Simulation summary

CsK₂YNb₂O₈ [No. 164] by SevenNet-l3i5 (machine-learned potential) => modulus of rigidity (Hill average) 24.37 GPa, VRH Young's modulus 60.22 GPa, single-crystal elastic constant C11 87.75 GPa, single-crystal elastic constant C12 31.23 GPa, single-crystal elastic constant C13 14.48 GPa, single-crystal elastic constant C33 57.80 GPa